First-principles data

- P21/c monoclinic phase of HfO2 with Sr dopants at 3.12% of cation sites and charge-neutralizing O vacancies at 1.56% of sites, epitaxial constraint: polar phase (001), biaxial strain -3%, orientation of lowest energy for this phase, 1 SQS, Hf31SrO63: r²SCAN+rVV10 effective coordination number of Sr 5.4, mean bond length at Sr sites 2.375 Å, effective coordination number of Hf 6.5, mean bond length at Hf sites 2.097 Å, effective coordination number of O 3.3, mean bond length at O sites 2.098 Å